First-principles data

## La4310 in I4/mmm, #139
r2SCAN results
largest atomic moment: 1.28 μB
size of the spin polarisation at Fermi level: 27 %

## Al6Fe6Nb in Immm, #71
r2SCAN results
largest atomic moment: 2.20 μB
magnetisation: 0.81 T
size of the spin polarisation at Fermi level: 10 %
lead of parallel spins over the best other order: 6.2 meV per magnetic atom

## Mn5O8H4Br2 in Cm, #8
PBE results
largest atomic moment: 3.88 μB
magnetisation: 0.13 T
lead of parallel spins over the best other order: -98 meV per magnetic atom

## Cs2CoO3 in C2/m
r²SCAN+U results
largest atomic moment: 2.84 μB
magnetisation: 0.00 T

## VRbF3 in P63/mmc, #194
r²SCAN+rVV10 results
largest atomic moment: 2.12 μB
magnetisation: 0.00 T
lead of parallel spins over the best other order: -203 meV per magnetic atom

## Be3CuFe2 in P63/mmc, #194
PBE results
largest atomic moment: 2.17 μB
magnetisation: 0.84 T
size of the spin polarisation at Fermi level: 11 %
lead of parallel spins over the best other order: 101 meV per magnetic atom

## ThMnC2 in Amm2
r2SCAN results
largest atomic moment: 2.39 μB
magnetisation: 0.00 T
size of the spin polarisation at Fermi level: 0.0 %
lead of parallel spins over the best other order: -35 meV per magnetic atom

## Mn3MgLi2N3 in P21/m, #11
r2SCAN results
largest atomic moment: 3.01 μB
magnetisation: 0.00 T
lead of parallel spins over the best other order: -375 meV per magnetic atom